| formula | space group | system | method | result |
|---|---|---|---|---|
| SrAl2Te4 | P4/nbm | -1% biaxial strain in the (110) plane | DFT (r2SCAN) | lowest zone-center optical phonon frequency (negative if imaginary) 42.41 cm-1; ⟨ε∞⟩ 6.441; n_avg (long-wavelength limit, mean over directions) 2.538 |
| LaAuSe2 | C2/m, monoclinic | biaxially strained by -2% in the (001) plane | DFT (r2SCAN) | lowest zone-center optical phonon frequency (negative if imaginary) 41.21 cm-1; ⟨ε∞⟩ 7.118; n_avg (long-wavelength limit, mean over directions) 2.668 |
| BeGaAlSe4 | I-4, tetragonal | biaxially strained by -1.6% in the (001) plane | hybrid DFT (HSE06) | lowest zone-center optical phonon frequency (negative if imaginary) 95.95 cm-1 |
| TaTi3S4Se4 | P3m1, trigonal | with the lattice vectors of TaMo3S4Se4 | r²SCAN+D3(BJ) | lowest zone-center optical phonon frequency (negative if imaginary) 14.75 cm-1 |